Simulation summary

## FrCu3S2 (P-3m1), neutral Li interstitial, 36-atom cell, from the pure elements
r2SCAN+D3(BJ)-ATM results
remark: doubtful: it includes the strain energy of another functional's geometry
formation energy: 0.47 eV

## Ga2Al4P3Sb3 (Pm), neutral Al-on-Sb antisite (next to 4 Al), 48-atom cell, from the pure elements
HSE06 results
remark: doubtful: it includes the strain energy of another functional's geometry
formation energy: 2.58 eV

## Al2TaNbO8 (Cm), neutral O vacancy (site 2 of 8), 36-atom cell, from the pure elements
HSE06 results
formation energy: 6.19 eV

## Hf2CSe MAX phase, neutral Se_C defect, 32-atom supercell, referenced to the pure elements
r2SCAN+SOC results
remark: doubtful: it includes the strain energy of another functional's geometry
formation energy: 2.48 eV

## KInH (R-3m, #166), neutral Kr_i defect, 24-atom supercell, referenced to the pure elements
LAK results
remark: doubtful: it includes the strain energy of another functional's geometry
formation energy: 0.36 eV

## CsK3Au2Sb2 (Pm, #6), neutral Au_K defect (site 3 of 3), 32-atom supercell, referenced to the pure elements
r2SCAN+D3(BJ) results
formation energy: 0.95 eV

## Au2Cu2Sn (I4mm, #107), neutral Cu_Au defect (10-fold site), 25-atom supercell, referenced to the pure elements
PBEsol results
formation energy: 0.41 eV

## Ti5In2 (C2/m, #12), neutral V_Ti defect (site 2 of 3), supercell size: 28 atoms, chemical potential limit: Ti-rich
HSE06 results
remark: doubtful: it includes the strain energy of another functional's geometry
formation energy: 2.20 eV

## ordered Hf0.5Ti0.5W7 (Cmmm, #65), neutral V_W defect (site 4 of 6), 32-atom supercell, referenced to the pure elements
r2SCAN+SOC results
remark: doubtful: it includes the strain energy of another functional's geometry
formation energy: 4.05 eV

## La2AgSi2 (P4/mbm), neutral Ag-on-Si antisite, 30-atom cell, from the pure elements
r2SCAN results
formation energy: 1.24 eV

## Cd4HgZnTe6 (Cm), neutral Zn-on-Cd antisite (site 2 of 4), 36-atom cell, from the pure elements
HSE06 results
formation energy: 0.05 eV

## Hf3TaNi2 (Fmm2, #42), neutral Ni_Hf defect (next to 7 Hf, 4 Ni and 4 Ta), 36-atom supercell, referenced to the pure elements
PBEsol results
formation energy: 0.20 eV

## YLuF6 (Fm-3m, #225), neutral V_F defect, 32-atom supercell, referenced to the pure elements
SevenNet-0 (machine-learned potential) results
formation energy: 5.83 eV

## Ca3NbN3 (Cmcm), neutral Ca vacancy (4-fold site), 28-atom cell, from the pure elements
r2SCAN+D3(BJ) results
formation energy: 4.59 eV

## Ni7GaP2 (I4/mmm, #139), neutral V_Ni defect (12-fold site), 50-atom supercell, referenced to the pure elements
PBEsol results
formation energy: 1.11 eV

## ordered GaSe0.75S0.25 (Pmn21, #31), neutral V_S defect, 32-atom supercell, referenced to the pure elements
r2SCAN+D3(BJ) results
formation energy: 3.57 eV

## Hf3Ta4C7 (C2/m, #12), neutral V_C defect (site 1 of 4), 42-atom supercell, referenced to the pure elements
PET-OMat-S (machine-learned potential) results
formation energy: 0.83 eV

## Pb7F12Cl2 (P-6, #174), neutral V_Pb defect (next to 7 F), 42-atom supercell, referenced to the pure elements
PBEsol results
remark: doubtful: two programs disagree under PBEsol
formation energy: 5.30 eV

## Li2SrSe2 (P-3m1), neutral Sr interstitial, 30-atom cell, from the pure elements
r2SCAN results
formation energy: 3.05 eV

## W2TiMoTe8 (P3m1, #156), neutral V_Te defect (site 2 of 8), 36-atom supercell, referenced to the pure elements
HSE06 results
remark: doubtful: it includes the strain energy of another functional's geometry
formation energy: 2.49 eV

## La2AlGe2 (P4/mbm, #127), neutral H_i defect, 30-atom supercell, referenced to the pure elements
SevenNet-0 (machine-learned potential) results
formation energy: -0.51 eV

## LaYGa2Al2 (P-3m1, #164), neutral La_i defect, 24-atom supercell, referenced to the pure elements
PET-OMat-S (machine-learned potential) results
formation energy: 2.03 eV

## Ti2V5W5 (P3m1), neutral W-on-Ti antisite (14-fold site), 36-atom cell, from the pure elements
PET-MAD-S 1.6 (machine-learned potential) results
formation energy: -0.18 eV

## SrCu3Ge2 (P63/mmc), neutral Ge vacancy, 36-atom cell, from the pure elements
SevenNet-l3i5 (machine-learned potential) results
formation energy: 1.00 eV